orthorhombic intermetallic TaWRu in Amm2 by HSE12 => density of states within about 0.2 eV of the Fermi level 0.532 states/eV per atom